Calculated properties

Compound  Space group  Method  Spin part of the magnetisation [T]  measured
ScWFe4  F-43m  r2SCAN + SOC  1.13  -
NaBaMoF6  P312  r2SCAN + SOC  0.22  -
Y<sub>2</sub>Fe<sub>14</sub>B (yttrium iron boride)  P4<sub>2</sub>/mnm  r2SCAN + SOC  1.69  saturation magnetisation 1.41 T (300 K)
Mn<sub>11</sub>Si<sub>5</sub> (manganese silicide)  Pm-3m  r2SCAN + SOC  0.07  -